First-principles data

Σ3 (22-1)/(001)[1-10] asymmetric tilt grain boundary in fcc Cu, uniaxially strained along the GB normal at 0 K with no lateral relaxation, 42-site bicrystal, minimum width 2.5 Å, GB spacing 13 Å by RPBE (remark: not checked against measurements; too small to tell from the scatter between runs) -> change in the ideal tensile strength from the weaker perfect grain's (that being pulled the same way in its smallest cell) -8.9 %